DFT results

PBEsol predicts that trigonal Cu3In2O6Sc (P-3m1) (remark: doubtful) has a static relative permittivity of 10.7.
r2SCAN gives monoclinic ordered NaTlSe2.5S0.5 (Cm) (remark: doubtful: it relaxed to a cell whose proportions differ from the given one's by over 8%) a static relative permittivity of 18.3.
PBEsol gives tetragonal AlGaS4Sr (P4/nbm) a static relative permittivity of 9.1.
PBEsol predicts that tetragonal At2CsFr (P4/mmm) (ε_biax = -0.8% in the (001) plane) has a static relative permittivity of 8.0.
In the lab, Mg2SiO4 (Pnma) at ambient pressure shows a static permittivity of 6.22. r2SCAN predicts that tetragonal Mg2SiO4 (dimagnesium silicate) (I-42d) (external pressure of 3 GPa) has a static relative permittivity of 8.5.
r2SCAN predicts that orthorhombic Ga3Li3PdPt2Zr3 (Imm2) (remark: doubtful) has a static relative permittivity of 24.7.
PBEsol gives chalcopyrite BCuSe2 (uniaxial strain ∥ [110]: -1.5%) a static relative permittivity of 10.8.
r2SCAN predicts that Li2SrTiO4 (I-42m) has a static relative permittivity of 9.6.
LDA predicts that rhombohedral CoH6La (R-3m) (ε_biax = -1% in the (0001) plane) has a static relative permittivity of 27.4.
r2SCAN+D3(BJ) gives hexagonal O2RbSc (P63/mmc) (external pressure of 3 GPa) a static relative permittivity of 14.6.
r2SCAN gives orthorhombic ordered AlP0.5Sb0.5 (Pmc21) (uniaxial [001] strain of +2.4%, laterally clamped) (remark: doubtful) a static relative permittivity of 11.0.
PBEsol predicts that NaCaLaCl6 (P3) has a static relative permittivity of 10.7.